{"formula": "I-4 Zr3Te(100) on F-43m AlAs(100), fit 2", "xc": "r²SCAN+rVV10", "remark": "this method failed a lab check: work of separation", "work of separation [J/m²]": 2.62}
{"formula": "a-Sc₀.₆B₀.₄O₁.₅/4H-SiC", "xc": "r2SCAN meta-GGA", "remark": "a learned potential made the glass", "insulator density [g/cm³]": 2.78, "insulator's optical permittivity": 3.12}
{"formula": "LaSb(100)/rhombohedral MoS₂(0001)", "xc": "r²SCAN+rVV10", "shortest distance across [Å]": 3.17, "interface dipole [eV]": -0.769}
{"formula": "GaAs(100)/cubic C(100)", "xc": "r²SCAN+rVV10", "shortest distance across [Å]": 1.99}
{"formula": "ZrOS(110) on a SrTiO₃(110) substrate", "xc": "r²SCAN+rVV10 with HSE06 band edges", "valence offset (film less substrate) [eV]": 1.62, "conduction offset (film less substrate) [eV]": 1.77}
{"formula": "ZrNbTe₄", "sg": "#12", "xc": "r²SCAN+rVV10", "volume [Å³/atom]": 28.9}
{"formula": "Co₂Si(100)/hexagonal CdS(112̄0)", "xc": "r²SCAN+rVV10", "remark": "this method failed a lab check: work of separation", "work of separation [J/m²]": 2.17}
{"formula": "Au(111)/GaPO₄(101̄2), lattice match 2", "xc": "r²SCAN+rVV10", "shortest distance across [Å]": 2.26, "interface dipole [eV]": -0.557}
{"formula": "SiC₂N₄(110) on a HfGeTe₄(010) substrate", "xc": "r²SCAN+rVV10 with HSE06 band edges", "valence offset (film less substrate) [eV]": -2.55, "conduction offset (film less substrate) [eV]": 2.36}
{"formula": "BaAgP(0001) on a Bi₂Te₂Se(0001) substrate", "xc": "r²SCAN+rVV10 with HSE06 band edges", "valence offset (film less substrate) [eV]": 1.05, "conduction offset (film less substrate) [eV]": 1.49}
{"formula": "ThN(100) on SrTiO₃(100)", "xc": "r²SCAN+rVV10 with HSE06 band edges", "remark": "this method failed a lab check: a barrier's change between two metals on one substrate", "electron barrier [eV]": 0.232, "hole barrier [eV]": 3.10}
{"formula": "P63/mmc MoS2(0001) on Pnma SrZnO2(100)", "xc": "r²SCAN+rVV10", "work of separation [J/m²]": 0.406, "shortest distance across [Å]": 2.46, "interface dipole [eV]": 0.702}